Computed values

orthorhombic SrZn$_{2}$ (Imma), using the LaZn$_{2}$ cell parameters; GGA-PBEsol; density of states within about 0.4 eV of the Fermi level: 0.580 states/eV per atom
TiSi2O6 (C222); rev-vdW-DF2; volume: 15.8 Å³/atom